With r2SCAN, we obtain for Tl2SCl6 (Immm, #71) (in the K2SCl6 lattice) (remark: without LO-TO splitting) a highest zone-center phonon frequency of 333 cm⁻¹.

With PBEsol, we obtain for In5Ga2As3P4 (R3m, #160) a formation energy of -0.22 eV per atom.

Calculations on ZrTiSi2 (Amm2) with optB86b-vdW yield a calculated band gap of 0.00 eV.

With HSEsol, we obtain for V4B2SnGe (P-6m2, #187) a calculated band gap of 0.00 eV.

With HSE12, we obtain for Ga3In2Bi5 (I-4m2, #119) ((100) plane strained biaxially by +2.4%, remaining dimensions unchanged) a density of states within about 0.2 eV of the Fermi level of 0.036 states/eV per atom, an energy relative to the unstrained cell of 11.64 meV/atom and a mean in-plane stress, positive in tension of 2.127 GPa.

With PBEsol, we obtain for HgHf2Ti (P4/mmm, #123) (remark: without LO-TO splitting) a highest zone-center phonon frequency of 245 cm⁻¹.

Calculations on YLuTi2N2O4 (C2, #5) with PBEsol yield a formation energy of -2.76 eV per atom.

With SOGGA, we obtain for Ga2NSb (Pmc2_1, #26) a volume of 18.3 Å³ per atom.

Calculations on TiCuZnAl (F-43m, #216) with PBEsol (remark: doubtful: two programs disagree under PBEsol) yield a resistivity at 300 K of 23.0 μΩ cm.

Calculations on Zr2AuAl3 (R-3m) with PET-OMat-S (machine-learned potential) yield a lowest optical phonon at the zone centre (negative if imaginary) of 93.25 cm⁻¹.

With PET-OMat-S (machine-learned potential), we obtain for In2GaAl3Sb6 (P3m1, #156) a shear modulus (Hill average) of 23.09 GPa, a Young's modulus (Hill average) of 58.80 GPa, an elastic constant C11 of 76.12 GPa, an elastic constant C12 of 31.96 GPa, an elastic constant C13 of 20.02 GPa and an elastic constant C33 of 92.67 GPa.

Calculations on SrYPb4 (I-4m2, #119) with PET-OMat-S (machine-learned potential) yield a volume of 34.3 Å³ per atom.